Calculated properties

formula	case	theory	remark	quadrupole coupling C_Q of ¹⁷O [MHz]
amorphous In-Ga-Zn-O (In:Ga:Zn = 3:1:1)	O atom (bonded to 2 In and 1 Ga; 3.57 Å from the defect) at interstitial H (charge +1; as a hydroxyl; nearest metals Zn at 2.2 Å, In at 2.4 Å, In at 2.6 Å, Ga at 2.6 Å and In at 2.9 Å)	HSE06 on r2SCAN geometries	such values missed their lab check; a learned potential made the glass	5.19